| crystal | space group | case | theory | result |
|---|---|---|---|---|
| Mg2SiSe4 | P-3m1 | - | SCAN | calculated Eg^dir 1.796 eV |
| CdMnS2 | Cm | -0.5% biaxial strain in the (100) plane | DFT (LDA) | effective mass of electrons 1.22 m_e |